compound  system  functional  remark  result
NbSi2(10-12) surface reaction CHC* → C2* + H* (Si-terminated slab, 11.7 at./nm² of preadsorbed Si)  1.53 nm² of surface per periodic cell  harmonic transition-state theory on RPBE//rev-vdW-DF2  the surface itself rearranges; the layer has a lower arrangement that the search missed; the barrier may be too high, as the path starts above the reactants' lowest state; a lower path, on which other bonds change too, may exist  log10(kf/s⁻¹) at 200 °C -4.5; log10(kf/s⁻¹) at 300 °C -1.3; log10(kf/s⁻¹) at 400 °C 1.0
Mo((CH3)3CN)2(N(CH3)2)2* dissociating to Mo((CH3)3CN)(N(CH3)2)2* + (CH3)3CN* on Mo(110) with θ(B) = 24.0 nm⁻²  1.75 nm² of surface per periodic cell  harmonic transition-state theory on RPBE//rev-vdW-DF2  the saddle has no imaginary mode on a rigid slab; the surface itself rearranges; the search may have missed a lower arrangement of the layer; DFT didn't follow the whole path; may be too fast, as any rise to the separated fragments isn't counted  log10(kf/s⁻¹) at 200 °C 4.4; log10(kf/s⁻¹) at 300 °C 6.0; log10(kf/s⁻¹) at 400 °C 7.2; reactive sticking coefficient at 300 °C (log10) -15.7
surface reaction Al(CH3CH(CH2)CH3)F2(ads) → AlF2(ads) + CH3CH(CH2)CH3(ads) on RuAl(110), Al/Ru-terminated  -  harmonic transition-state theory on RPBE//rev-vdW-DF2  -  log10(kf/s⁻¹) at 200 °C 9.9; log10(kf/s⁻¹) at 300 °C 10.4; log10(kf/s⁻¹) at 400 °C 10.7; common logarithm of the rate constant of the back reaction in s⁻¹ per site, at 300 °C and unit coverages 9.3; reactive sticking coefficient at 300 °C (log10) -2.0
reaction Ni(iPr-dad)2* → Ni(iPr-dad)* + iPr-dad* on Al/Ni-terminated NiAl(110) precovered with 7.3 CH3 per nm²  1.64 nm² cell, iPr-dad: 1,4-diisopropyl-1,4-diazabutadiene  harmonic transition-state theory on optB88-vdW//rev-vdW-DF2  the same calculation in rev-vdW-DF2 missed its lab check on clean surfaces' barriers; may be too fast, as any rise to the separated fragments isn't counted  log10(kf/s⁻¹) at 200 °C -7.4; log10(kf/s⁻¹) at 300 °C -3.8; log10(kf/s⁻¹) at 400 °C -1.3; base-10 logarithm of the reaction probability per incident gas molecule at 300 °C, if not blocked by the layer -13.6
reaction Rh(C2H4)2(acac)* + H* → Rh(C2H4)2* + Hacac* on Rh(100)  Hacac: acetylacetone (enol), acac: acetylacetonate  harmonic transition-state theory on RPBE//rev-vdW-DF2  the saddle is only one stage's, and another may be higher; DFT didn't follow the whole path  log₁₀(k1/s⁻¹), forward step, per site with θ = 1 for each adsorbed reactant, T = 200 °C 3.3; log₁₀(k1/s⁻¹), forward step, per site with θ = 1 for each adsorbed reactant, T = 300 °C 5.2; log₁₀(k1/s⁻¹), forward step, per site with θ = 1 for each adsorbed reactant, T = 400 °C 6.5; common logarithm of the rate constant of the back reaction in s⁻¹ per site, at 300 °C and unit coverages -2.7
dissociation of adsorbed SiH2N(CH3)2 into adsorbed SiHN(CH3)2 and H on the Si/Ti-terminated Ti5Si3(0001) surface  -  harmonic transition-state theory on optB88-vdW//rev-vdW-DF2  the same calculation in rev-vdW-DF2 missed its lab check on barriers; the program warned about an electronic state  log10(kf/s⁻¹) at 200 °C 8.7; log10(kf/s⁻¹) at 300 °C 9.4; log10(kf/s⁻¹) at 400 °C 9.9; common logarithm of the rate constant of the back reaction in s⁻¹ per site, at 300 °C and unit coverages 3.1
reaction step from WCl5* and AlH3* to AlH3Cl* and WCl4* on the W(110) facet  -  harmonic transition-state theory on r2SCAN+rVV10//rev-vdW-DF2  the same calculation in rev-vdW-DF2 missed its lab check on barriers; close to its periodic image, so may depend on the cell's size; only an estimate, as no saddle converged  log₁₀(k1/s⁻¹), forward step, per site with θ = 1 for each adsorbed reactant, T = 200 °C 10.8; log₁₀(k1/s⁻¹), forward step, per site with θ = 1 for each adsorbed reactant, T = 300 °C 11.0; log₁₀(k1/s⁻¹), forward step, per site with θ = 1 for each adsorbed reactant, T = 400 °C 11.1; common logarithm of the rate constant of the back reaction in s⁻¹ per site, at 300 °C and unit coverages 3.1
cleavage of hydrogen from surface-bound NH3, with NH2 and H both staying adsorbed, on Ni2Al3(10-11) terminated by aluminum  -  harmonic transition-state theory on r2SCAN+rVV10//rev-vdW-DF2  the same calculation in rev-vdW-DF2 missed its lab check on barriers  log10(kf/s⁻¹) at 200 °C 4.1; log10(kf/s⁻¹) at 300 °C 5.6; log10(kf/s⁻¹) at 400 °C 6.6; common logarithm of the rate constant of the back reaction in s⁻¹ per site, at 300 °C and unit coverages -3.3; reactive sticking coefficient at 300 °C (log10) -0.1
reaction of adsorbed cyclo[C(CH2)CCCHCH(O)] with adsorbed O to adsorbed cyclo[C(CH)CCCHCH(O)] and OH on Ir(100)  -  harmonic transition-state theory on rev-vdW-DF2  this method missed its lab check on barriers  log₁₀(k1/s⁻¹), forward step, per site with θ = 1 for each adsorbed reactant, T = 200 °C 1.0; log₁₀(k1/s⁻¹), forward step, per site with θ = 1 for each adsorbed reactant, T = 300 °C 3.0; log₁₀(k1/s⁻¹), forward step, per site with θ = 1 for each adsorbed reactant, T = 400 °C 4.5; common logarithm of the rate constant of the back reaction in s⁻¹ per site, at 300 °C and unit coverages 5.1
SiHF(ads) → SiF(ads) + H(ads) on HfSi(210) (Si termination, b < c < a setting)  -  harmonic transition-state theory on RPBE//rev-vdW-DF2  -  log10(kf/s⁻¹) at 200 °C 8.9; log10(kf/s⁻¹) at 300 °C 9.7; log10(kf/s⁻¹) at 400 °C 10.3; common logarithm of the rate constant of the back reaction in s⁻¹ per site, at 300 °C and unit coverages 12.9
surface step Al(acac)(CH3)* → Al(CH3)* + acac* on the ruthenium (10-11) surface  acac: acetylacetonate  harmonic transition-state theory on rev-vdW-DF2  this method missed its lab check on barriers; the barrier may be too low, as DFT didn't follow the whole path  log10(kf/s⁻¹) at 200 °C 2.5; log10(kf/s⁻¹) at 300 °C 4.5; log10(kf/s⁻¹) at 400 °C 5.9; common logarithm of the rate constant of the back reaction in s⁻¹ per site, at 300 °C and unit coverages 6.0
Ti(CH3)Cl* → Ti(CH3)* + Cl* over Al-terminated Al3Ti(110) in the presence of 5.7 Al(CH3) per nm²  1.4 nm² of surface per periodic cell  harmonic transition-state theory on RPBE//rev-vdW-DF2  the layer has a lower arrangement that the search missed; the barrier may be too high, as the path starts above the reactants' lowest state; the layer rearranges into a higher form than its reference, and a lower one may exist; the search may have missed a lower arrangement of the layer  log10(kf/s⁻¹) at 200 °C 0.4; log10(kf/s⁻¹) at 300 °C 2.5; log10(kf/s⁻¹) at 400 °C 4.0
decomposition of surface-bound SiCl4 to surface-bound SiCl3 and Cl on Si-terminated PtSi(011) (b < a < c) bearing an Pt precoverage of 17.7 per nm²  1.58 nm² of surface per periodic cell  harmonic transition-state theory on RPBE//rev-vdW-DF2  the saddle is mainly another motion than the bond's breaking; may be too fast, as any rise to the separated fragments isn't counted; the reactant is unbound in this method, so this means little  log10(kf/s⁻¹) at 200 °C 8.5; log10(kf/s⁻¹) at 300 °C 9.1; log10(kf/s⁻¹) at 400 °C 9.6
the reaction BF* + H* → HF* + B* on Pt(111)  -  harmonic transition-state theory on r2SCAN+rVV10//rev-vdW-DF2  the same calculation in rev-vdW-DF2 missed its lab check on barriers; the saddle is only one stage's, and another may be higher; DFT didn't follow the whole path  log₁₀(k1/s⁻¹), forward step, per site with θ = 1 for each adsorbed reactant, T = 200 °C -14.0; log₁₀(k1/s⁻¹), forward step, per site with θ = 1 for each adsorbed reactant, T = 300 °C -9.4; log₁₀(k1/s⁻¹), forward step, per site with θ = 1 for each adsorbed reactant, T = 400 °C -6.1; common logarithm of the rate constant of the back reaction in s⁻¹ per site, at 300 °C and unit coverages 9.4
reaction AlH2(N(CH3)3)* → AlH2* + N(CH3)3* on Al/Cu-terminated η2-CuAl(001) (axes b < c < a)  -  harmonic transition-state theory on optB88-vdW//rev-vdW-DF2  the same calculation in rev-vdW-DF2 missed its lab check on barriers  log10(kf/s⁻¹) at 200 °C 5.8; log10(kf/s⁻¹) at 300 °C 7.2; log10(kf/s⁻¹) at 400 °C 8.2; common logarithm of the rate constant of the back reaction in s⁻¹ per site, at 300 °C and unit coverages 6.9
CH3NC(CH3)O* → CH3CNCH3* + O* on Cu(111)  -  harmonic transition-state theory on optB88-vdW//rev-vdW-DF2  the same calculation in rev-vdW-DF2 missed its lab check on barriers  log10(kf/s⁻¹) at 200 °C -6.5; log10(kf/s⁻¹) at 300 °C -3.2; log10(kf/s⁻¹) at 400 °C -0.9; common logarithm of the rate constant of the back reaction in s⁻¹ per site, at 300 °C and unit coverages 7.6
the reaction Sc(N(CH3)2)3* → Sc(N(CH3)2)2* + N(CH3)2* on Al/Sc-terminated Al3Sc(111) precovered with 3.4 CH3CH(CH2)CH3 per nm²  2.03 nm² cell  harmonic transition-state theory on rev-vdW-DF2  this method missed its lab check on clean surfaces' barriers; the saddle has no imaginary mode on a rigid slab; may be too fast, as any rise to the separated fragments isn't counted  log10(kf/s⁻¹) at 200 °C -6.5; log10(kf/s⁻¹) at 300 °C -3.9; log10(kf/s⁻¹) at 400 °C -2.0; base-10 logarithm of the reaction probability per incident gas molecule at 300 °C, if not blocked by the layer -14.8
CO2* scission to CO* + O* on Si-terminated Mo3Si (110) precovered by 17.0 O nm⁻²  1.35 nm² of surface per periodic cell  harmonic transition-state theory on RPBE//rev-vdW-DF2  the surface itself rearranges; the layer rearranges into a lower form than its reference; an adsorbed state may be short-lived; the layer has a lower arrangement that the search missed; counts from the reactant's rearranged layer; the top may be too high, as its layer is in a higher form than the reactant's; the search may have missed a lower arrangement of the layer; may include a further rebuilding of the surface  log10(kf/s⁻¹) at 200 °C -10.7; log10(kf/s⁻¹) at 300 °C -6.7; log10(kf/s⁻¹) at 400 °C -3.8
AlCl2F* dissociation to AlClF* + Cl* on the (110) face of Al-terminated D0₂₃ (ZrAl3-type) ZrAl3  -  harmonic transition-state theory on RPBE//rev-vdW-DF2  -  log10(kf/s⁻¹) at 200 °C 11.1; log10(kf/s⁻¹) at 300 °C 11.4; log10(kf/s⁻¹) at 400 °C 11.7; common logarithm of the rate constant of the back reaction in s⁻¹ per site, at 300 °C and unit coverages 10.9; reactive sticking coefficient at 300 °C (log10) 0.0
Ni(CO)* → Ni* + CO* on the Si-terminated NiSi2(111) surface with 10.4 Si nm⁻² preadsorbed  1.15 nm² of surface per periodic cell  harmonic transition-state theory on r2SCAN+rVV10//rev-vdW-DF2  the same calculation in rev-vdW-DF2 missed its lab check on clean surfaces' barriers; the surface itself rearranges  log10(kf/s⁻¹) at 200 °C -2.9; log10(kf/s⁻¹) at 300 °C -0.3; log10(kf/s⁻¹) at 400 °C 1.6; common logarithm of the rate constant of the back reaction in s⁻¹ per site, at 300 °C and unit coverages 9.0
reaction Co(tmeda)Cl2* → CoCl2* + tmeda* on Co/Si-terminated CoSi(100) precovered with 6.4 Cl per nm²  1.56 nm² cell, tmeda: tetramethylethylenediamine  harmonic transition-state theory on r2SCAN+rVV10//rev-vdW-DF2  the same calculation in rev-vdW-DF2 missed its lab check on clean surfaces' barriers; the energy of spin polarization is rev-vdW-DF2's; the barrier may be far too high, as the path may not begin at the reactant's lowest pose; only an estimate, as no saddle converged; the slab's lower magnetic state isn't used; may be too fast, as any rise to the separated fragments isn't counted; may be off by tenths of an eV, from the treatment of spin  log10(kf/s⁻¹) at 200 °C 3.4; log10(kf/s⁻¹) at 300 °C 5.2; log10(kf/s⁻¹) at 400 °C 6.4
reaction Hf(CH3OH)(MeCp)2(NH2)* → Hf(MeCp)2(NH2)* + CH3OH* on Hf/N-terminated HfN(100)  -  harmonic transition-state theory on rev-vdW-DF2  this method missed its lab check on barriers  log10(kf/s⁻¹) at 200 °C 7.6; log10(kf/s⁻¹) at 300 °C 8.5; log10(kf/s⁻¹) at 400 °C 9.2; common logarithm of the rate constant of the back reaction in s⁻¹ per site, at 300 °C and unit coverages 5.5
the reaction CH2C(C)NH2* → CHC(C)NH2* + H* on Co/Si-terminated CoSi2(110)  -  harmonic transition-state theory on r2SCAN+rVV10//rev-vdW-DF2  the same calculation in rev-vdW-DF2 missed its lab check on barriers  log10(kf/s⁻¹) at 200 °C 9.2; log10(kf/s⁻¹) at 300 °C 10.1; log10(kf/s⁻¹) at 400 °C 10.7; common logarithm of the rate constant of the back reaction in s⁻¹ per site, at 300 °C and unit coverages 9.3
the reaction CH3OH* → CH3* + OH* on Mo/Si-terminated tetragonal MoSi2(110)  -  harmonic transition-state theory on rev-vdW-DF2  this method missed its lab check on barriers  log10(kf/s⁻¹) at 200 °C -1.9; log10(kf/s⁻¹) at 300 °C 0.8; log10(kf/s⁻¹) at 400 °C 2.8; common logarithm of the rate constant of the back reaction in s⁻¹ per site, at 300 °C and unit coverages -5.4; reactive sticking coefficient at 300 °C (log10) -8.2
SiHCl3(ads) → SiCl3(ads) + H(ads) on C54 TiSi2(111) (Si termination, C6H6 precoverage 1.7 nm⁻²)  1.82 nm² of surface per periodic cell  harmonic transition-state theory on rev-vdW-DF2  this method missed its lab check on clean surfaces' barriers; an adsorbed state may be short-lived; no saddle, as the path falls straight to the products; may be too fast, as any rise to the separated fragments isn't counted  log10(kf/s⁻¹) at 200 °C 12.5; log10(kf/s⁻¹) at 300 °C 12.4; log10(kf/s⁻¹) at 400 °C 12.4
SiH2Cl2(a) → SiHCl2(a) + H(a) on Si-terminated TaSi2(10-12) predosed to a coverage of 7.9 Br atoms/nm²  1.53 nm² of surface per periodic cell  harmonic transition-state theory on RPBE//rev-vdW-DF2  the surface itself rearranges; an adsorbed state may be short-lived; it may split as it lands; the layer has a lower arrangement that the search missed; the layer rearranges into a higher form than its reference, and a lower one may exist; may include a further rebuilding of the surface; the barrier may be far too high, as the top wasn't joined to the reactant; no saddle, as the path falls straight to the products; the reactant is unbound in this method, so this means little  log10(kf/s⁻¹) at 200 °C -17.6; log10(kf/s⁻¹) at 300 °C -12.8; log10(kf/s⁻¹) at 400 °C -9.4
reaction Al(C2H5)(EtCp)* → Al(EtCp)* + C2H5* on Al/Ir-terminated IrAl(110)  -  harmonic transition-state theory on r2SCAN+rVV10//rev-vdW-DF2  the same calculation in rev-vdW-DF2 missed its lab check on barriers; an adsorbate's ring lies on the surface, and has nearly left its metal; a much lower path may exist; no saddle was found on the path  log10(kf/s⁻¹) at 200 °C 1.1; log10(kf/s⁻¹) at 300 °C 3.5; log10(kf/s⁻¹) at 400 °C 5.2
AlH(CH3)2* dissociation to AlH(CH3)* and CH3* on Al–Rh-terminated RhAl(110) with an adlayer of 15.8 Al atoms nm⁻²  1.01 nm² of surface per periodic cell  harmonic transition-state theory on optB88-vdW//rev-vdW-DF2  the same calculation in rev-vdW-DF2 missed its lab check on clean surfaces' barriers; the surface itself rearranges  log10(kf/s⁻¹) at 200 °C 12.4; log10(kf/s⁻¹) at 300 °C 12.4; log10(kf/s⁻¹) at 400 °C 12.4; reactive sticking coefficient at 300 °C (log10) 0.0
the reaction Ni(CH2CHCH2)(Cp)* → Ni(CH2CHCH)(Cp)* + H* on Ni/Si-terminated NiSi(111) precovered with 2.6 Si per nm²  1.16 nm² cell  harmonic transition-state theory on optB88-vdW//rev-vdW-DF2  the same calculation in rev-vdW-DF2 missed its lab check on clean surfaces' barriers; may be too fast, as any rise to the separated fragments isn't counted  log10(kf/s⁻¹) at 200 °C 1.5; log10(kf/s⁻¹) at 300 °C 3.5; log10(kf/s⁻¹) at 400 °C 5.0